When solid Os3(C5HF6N2)(CO)10H (C5HF6N2 has SMILES FC(F)(F)c1cc(C(F)(F)F)[n-]n1) (4 formula units per primitive cell of the P21/c molecular crystal) is calculated with PBE0-D4//rev-vdW-DF2 (remark: the same calculation in rev-vdW-DF2 missed its lab check on differences between like compounds), the sublimation energy at 0 K without ZPE is 124.4 kJ mol⁻¹, the sublimation enthalpy at 298 K, estimated as the static lattice energy magnitude minus 2RT is 119.5 kJ mol⁻¹ and the static sublimation energy (D4 dispersion term only) is 149.9 kJ mol⁻¹.
When polar orthorhombic (Pca21) ZrO2 with Gd on 6.25% of the cation sites and Ta on 6.25% of the cation sites (stress-free, one quasi-random Zr28Gd2Ta2O64 cell) is calculated with r²SCAN+rVV10, the average dynamical charge of Gd, Born (transverse) is 4.08 e, the average dynamical charge of Zr, Born (transverse) is 5.38 e, the average dynamical charge of Ta, Born (transverse) is 6.29 e and the average dynamical charge of O, Born (transverse) is -2.68 e.
We ran rev-vdW-DF2 with HSE06 band edges on a substitutional S impurity at the O site (SO) in Pb2ZrTiO6 (R3m) (9b site, 1 Ti and 1 Zr neighbors at an average distance of 2.05 Å, chemical potentials set to those of the pure elements) (remark: not checked against measurements) and found that its formation energy for E_F in the middle of the band gap is 3.40 eV and its defect charge state q (E_F at midgap) is 0.00 e.
When an O atom (bonded to 1 In and 3 Zn; 3.54 Å from the defect) at an O vacancy (charge +2; the missing O was bonded to 2 Ga and 1 Zn; nearest metals Zn at 1.8 Å, Ga at 2.2 Å, Ga at 2.3 Å, Zn at 2.9 Å and Zn at 3.4 Å) in amorphous InGaZnO4 is calculated with HSE06 on r²SCAN geometries (remark: such values missed their lab check; a learned potential made the glass), the ¹⁷O quadrupole coupling constant (C_Q) is 3.43 MHz.
We ran PBE0-D3(BJ) on the gas-phase reaction SnI3 → SnI2 + I and found that its bond dissociation energy at 298 K (as an enthalpy) is 111.4 kJ mol⁻¹ and its entropy of reaction at 298 K and 1 bar is 124 J/(mol K).
When the reaction [C4H10O3P]H* + MoO2Cl2 → [C4H10O3P]MoOCl2(OH)* at a full inhibitor layer of butylphosphonic acid (bound by BuPO3H2 → PC4H10O3* + ½ H2; 5.4 per nm²) on clean (110) surface of tungsten (slab cell with a surface area of 1.48 nm²) is calculated with r²SCAN+rVV10, the shorter reacting H-O distance at the transition state is 0.99 Å, the longer of the two reacting H-O distances at the TS is 1.84 Å and the reacting Mo–O bond distance at the saddle point is 2.88 Å.
When N2 on NH-precovered Ir(111) (3.9 NH/nm²) (lateral cell area: 1.03 nm²) is calculated with rev-vdW-DF2 (remark: the layer rearranges into a lower form than its reference; the search may have missed a lower arrangement of the layer), the net charge of the adsorbed species by Bader analysis is -0.24 e, the work function change upon adsorption, ΔΦ is 0.17 eV and the highest harmonic vibrational frequency of the adsorbate is 2113 cm⁻¹.
When gaseous WOBr2 (name: dibromooxotungsten) is calculated with binary-encounter-Bethe (BEB) theory on Hartree-Fock orbitals with an ωB97M-V threshold (remark: not checked against measurements; Hartree-Fock's electronic state may differ from DFT's; a ground state's spin is unsure), the total electron impact ionisation cross-section at 70 eV is 12.7 Å², the total electron impact ionisation cross-section at 100 eV is 12.3 Å², the total electron impact ionisation cross-section at 200 eV is 9.64 Å², the total electron impact ionisation cross-section at 500 eV is 5.63 Å² and the total electron impact ionisation cross-section at 1000 eV is 3.41 Å².
When a Zn atom (neighbours O at 1.90, 1.92 and 2.00 Å; H at 1.76 Å; nearest metal Zn at 3.13 Å; 1.76 Å from the defect) at an O vacancy holding one H (charge +1; as H on metal; the missing O was bonded to 3 In and 1 Zn; nearest metals Zn at 2.2 Å, In at 2.2 Å, In at 2.3 Å, In at 2.3 Å and Zn at 3.4 Å) in amorphous InZnO_x (In/Zn = 2/1) is calculated with LAK on r²SCAN geometries (remark: such values missed their lab check; a learned potential made the glass; the sign means little, as η is near 1), the ⁶⁷Zn C_Q is 21.2 MHz and the EFG tensor asymmetry is 0.96.
When the gas-phase reaction Si(CH3)3(NHSi(CH3)3) + C6H5OH → Si(CH3)3(OC6H5) + Si(CH3)3(NH2) (second reactant: a molecular model of a phenolic hydroxyl; surface modeled: an oxidised carbon mask, or a resist) is calculated with transition-state theory with Eckart tunneling on ωB97M-V//ωB97X-D3(BJ) (remark: not checked against measurements; part of the path wasn't followed, so the barrier may be higher), the decadic logarithm of the reaction rate constant in cm³ per molecule per second at 100 °C in the high-pressure limit is -27.7, the decadic logarithm of the reaction rate constant in cm³ per molecule per second at 200 °C in the high-pressure limit is -25.4, the decadic logarithm of the reaction rate constant in cm³ per molecule per second at 300 °C in the high-pressure limit is -23.9 and the decadic logarithm of the reaction rate constant in cm³ per molecule per second at 400 °C in the high-pressure limit is -22.8.
When the recoil ejection of F from the surface of (111)-oriented Si slab with one Si-H bond per top atom, to which 0.9 HF per nm² is then added (single trajectory, topmost F bonded to 1 surface Si atom and given 6.616 eV of kinetic energy along the outward normal, 1.15 nm² supercell, T = 0 K) is calculated with r²SCAN molecular dynamics, the local moment μ_F (within atomic spheres, t = 6.88 fs) is 0.00 μB, the local moment μ_F (within atomic spheres, t = 15.16 fs) is 0.00 μB, the local moment μ_F (within atomic spheres, t = 24.16 fs) is 0.00 μB, the local moment μ_F (within atomic spheres, t = 36.16 fs) is 0.45 μB, the local moment μ_F (within atomic spheres, t = 51.16 fs) is 0.51 μB and the local moment μ_F (within atomic spheres, t = 67.66 fs) is 0.54 μB.
When H2 adsorbed on Mo(110) precovered with 2.7 CH2CHCH2 per nm² (1.12 nm² cell) is calculated with RPBE//rev-vdW-DF2 (remark: the same calculation in rev-vdW-DF2 missed its lab check on clean surfaces), the ΔE_ads (negative for stable adsorption) is -0.17 eV.